## non-crystalline Si₃N₄ with 4.3 surface NH₂ and 4.3 surface NH per square nanometer, MoCl5 adsorbed on a full inhibitor layer of methanesulfonic acid (bound by MeSO3H + NH2* → CH3SO3* + NH3; 3.4 per nm²), less one molecule per cell,, 1.16 nm² cell
transition-state theory on r2SCAN+rVV10 results
remark: not checked against measurements; one patch of a glass that a learned potential made; the slab has a lower form; with estimated vibrations
Arrhenius parameter Ea of molecular desorption at 400 °C: 1.11 eV
log10 of the pre-exponential for desorption of the adsorbed molecule without reaction, in s⁻¹, at 400 °C: 19.1
base-10 logarithm of the rate constant for desorption of the intact molecule in s⁻¹ at 250 °C: 8.3
base-10 logarithm of the rate constant for desorption of the intact molecule in s⁻¹ at 400 °C: 10.7
base-10 logarithm of the rate constant for desorption of the intact molecule in s⁻¹ at 550 °C: 12.2

## bare W(110) slab, HfI4 adsorbed on a full inhibitor layer of trimethoxy(propyl)silane (bound by Si(nPr)(OMe)3 → SiC5H13O2* + CH2O* + ½ H2; 2.0 per nm²), 1.48 nm² cell
transition-state theory on r2SCAN+rVV10 results
remark: not checked against measurements; with estimated vibrations
Arrhenius parameter Ea of molecular desorption at 250 °C: 0.61 eV
log10 of the pre-exponential for desorption of the adsorbed molecule without reaction, in s⁻¹, at 250 °C: 17.8
base-10 logarithm of the rate constant for desorption of the intact molecule in s⁻¹ at 150 °C: 10.5
base-10 logarithm of the rate constant for desorption of the intact molecule in s⁻¹ at 250 °C: 11.9
base-10 logarithm of the rate constant for desorption of the intact molecule in s⁻¹ at 350 °C: 12.8

## a-SiO₂ with an OH site density of 4.1 sites/nm², tricarbonyl(2,3-dimethylbutadiene)ruthenium adsorbed on a full inhibitor layer of bis(dimethylamino)dimethylsilane (bound by SiMe2(NMe2)2 + H* → SiC4H12N* + C2H7N; 2.1 per nm²), 1.45 nm² cell
transition-state theory on ωB97M-V//r2SCAN+rVV10 results
remark: not checked against measurements; one patch of a glass that a learned potential made; the slab has a lower form; with estimated vibrations
Arrhenius parameter Ea of molecular desorption at 250 °C: 0.70 eV
base-10 logarithm of the rate constant for desorption of the intact molecule in s⁻¹ at 150 °C: 10.1
base-10 logarithm of the rate constant for desorption of the intact molecule in s⁻¹ at 250 °C: 11.7
base-10 logarithm of the rate constant for desorption of the intact molecule in s⁻¹ at 350 °C: 12.8

## bare Ru(0001) slab, bis(cyclopentadienyl)nickel adsorbed, 1.01 nm² cell
transition-state theory on r2SCAN+rVV10 results
remark: crowded by its periodic images; the adsorbed molecule has a nearly broken bond
Arrhenius parameter Ea of molecular desorption at 250 °C: 4.04 eV
log10 of the pre-exponential for desorption of the adsorbed molecule without reaction, in s⁻¹, at 250 °C: 18.6
base-10 logarithm of the rate constant for desorption of the intact molecule in s⁻¹ at 150 °C: -29.5
base-10 logarithm of the rate constant for desorption of the intact molecule in s⁻¹ at 250 °C: -20.2
base-10 logarithm of the rate constant for desorption of the intact molecule in s⁻¹ at 350 °C: -14.0
base-10 logarithm of the rate constant for desorption of the intact molecule in s⁻¹ at 450 °C: -9.5

## a-HfO₂ with an OH site density of 6.7 sites/nm², hexafluoroacetylacetone (enol) adsorbed, 1.19 nm² cell
transition-state theory on ωB97M-V//r2SCAN+rVV10 results
remark: not checked against measurements; one patch of a glass that a learned potential made
Arrhenius parameter Ea of molecular desorption at 250 °C: 1.16 eV
base-10 logarithm of the rate constant for desorption of the intact molecule in s⁻¹ at 150 °C: 4.3
base-10 logarithm of the rate constant for desorption of the intact molecule in s⁻¹ at 250 °C: 6.9
base-10 logarithm of the rate constant for desorption of the intact molecule in s⁻¹ at 350 °C: 8.7
base-10 logarithm of the rate constant for desorption of the intact molecule in s⁻¹ at 450 °C: 9.9

## amorphous Al2O3 with 7.2 OH per nm², Mo(CO)6 adsorbed on a full inhibitor layer of bis(dimethylamino)dimethylsilane (bound by SiMe2(NMe2)2 + H* → SiC4H12N* + C2H7N; 1.8 per nm²), less one molecule per cell,, 1.11 nm² cell
transition-state theory on ωB97M-V//r2SCAN+rVV10 results
remark: not checked against measurements; one patch of a glass that a learned potential made; the slab has a lower form; with estimated vibrations
Arrhenius parameter Ea of molecular desorption at 250 °C: 0.72 eV
base-10 logarithm of the rate constant for desorption of the intact molecule in s⁻¹ at 150 °C: 7.8
base-10 logarithm of the rate constant for desorption of the intact molecule in s⁻¹ at 250 °C: 9.5
base-10 logarithm of the rate constant for desorption of the intact molecule in s⁻¹ at 350 °C: 10.6

## bare Mo(110) slab, MoO2Cl2 adsorbed on a full inhibitor layer of HCOOH (bound by HCOOH → CHO2* + ½ H2; 7.2 per nm²), less one molecule per cell,, 1.54 nm² cell
transition-state theory on optB88-vdW//r2SCAN+rVV10 results
remark: not checked against measurements; with estimated vibrations
Arrhenius parameter Ea of molecular desorption at 400 °C: 1.81 eV
base-10 logarithm of the rate constant for desorption of the intact molecule in s⁻¹ at 250 °C: 0.7
base-10 logarithm of the rate constant for desorption of the intact molecule in s⁻¹ at 400 °C: 4.6
base-10 logarithm of the rate constant for desorption of the intact molecule in s⁻¹ at 550 °C: 7.1

## pristine (100) surface of TiN, pyrrole adsorbed, 1.16 nm² cell
transition-state theory on optB88-vdW//r2SCAN+rVV10 results
remark: not checked against measurements
Arrhenius parameter Ea of molecular desorption at 250 °C: 0.67 eV
base-10 logarithm of the rate constant for desorption of the intact molecule in s⁻¹ at 150 °C: 8.1
base-10 logarithm of the rate constant for desorption of the intact molecule in s⁻¹ at 250 °C: 9.7
base-10 logarithm of the rate constant for desorption of the intact molecule in s⁻¹ at 350 °C: 10.7
base-10 logarithm of the rate constant for desorption of the intact molecule in s⁻¹ at 450 °C: 11.4